Computed values

| formula | space group | theory | V/N [Å3/atom] |
|---|---|---|---|
| vanadium nickel arsenide VNiAs2 | Pnma | r²SCAN | 14.1 |
| indium hafnium bromide In2HfBr6 | R-3 | r2SCAN+rVV10 | 31.5 |
| intermetallic WNiRh6 | C2/m | r²SCAN | 13.6 |
| indium iridium telluride InIr4Te8 | F-43m | r2SCAN+rVV10 | 27.9 |